According to r²SCAN, FeP3 (Pnma, orthorhombic) has a density of 4.38 g/cm³, an energy above competing phases of 36 meV/atom, a cohesive energy of 4.05 eV/atom and a states at Fermi level of 0.07 per eV per atom.

At the r²SCAN level, Zr3C2 (C2/m) shows a net magnetic moment of 0.00 μB/atom.

According to r²SCAN+rVV10 with independent particles and HSE06's gap, SiSe2 (I-42d, tetragonal) (gap: HSE06, wavelength: 589, thickness: 500) has an electronic permittivity by independent particles of 6.24.

According to PBEsol, Zr3Re3SiP2 (P-62m, hexagonal) has a calculated band gap of 0.00 eV.

At the PBEsol level, Pd2BeZn (P4/mmm, tetragonal) shows a volume of 12.3 Å³/atom.

According to HSE06, Mg2RuH6 (C2/m, monoclinic) has a calculated band gap of 4.57 eV.

At the r²SCAN level, SrY2Te2Br4 (C2/m, monoclinic) shows a net magnetic moment of 0.00 μB/atom.

At the r²SCAN level, NaSnP (P63mc) shows a formation energy of -0.40 eV/atom.

At the r²SCAN+rVV10 level, RbCu3S2 (C2/m, monoclinic) shows a net magnetic moment of 0.00 μB/atom.

According to r²SCAN+rVV10, Tl3SbTe3 (R3m) has a net magnetic moment of 0.00 μB/atom.

According to r²SCAN, LiTlIn (P4mm) has a density of 7.89 g/cm³, an energy above competing phases of 62 meV/atom, a cohesive energy of 2.21 eV/atom and a states at Fermi level of 0.35 per eV per atom.

According to r²SCAN, Ca3C3S (P21) has a net magnetic moment of 0.00 μB/atom.